rock salt zinc monoxide (space group Fm-3m, no. 225), under uniaxial strain of -0.5% in the [111] direction by r2SCAN => strain energy per atom 0.186 meV per atom, axial stress under uniaxial loading (tensile positive) -1.226 GPa
rhombohedral cesium thallium oxide CsTlO₂ (space group R-3m, no. 166), (0001) biaxial strain, ε = -1.5% by SevenNet-0 (machine-learned potential) => strain energy per atom 3.637 meV per atom, average in-plane stress (σxx + σyy)/2 (tensile > 0) -2.083 GPa